rev-vdW-DF2 predicts that solid Pt(cod)(Me)Br (molecular solid, SG P212121, 4 f.u./primitive cell) has a mean Pt-Br bond length of 2.479 Å, a mean Pt-C bond length of 2.190 Å, a shortest intermolecular H-H contact of 2.05 Å, a shortest intermolecular Br-H contact of 2.73 Å, a shortest intermolecular C-H contact of 2.87 Å and a shortest intermolecular Pt-C contact of 3.82 Å.